Simulation summary

1L-MoS2 after adsorption of 1.4 H/nm², 1.40 nm² surface cell | r2SCAN+rVV10 (remark: from a provisional projection) | arithmetic mean of the H-S ICOHP over added H atoms bonded to 1 S -5.96 eV | mean ICOBI per H–S bond, added H with 1 S neighbours 0.70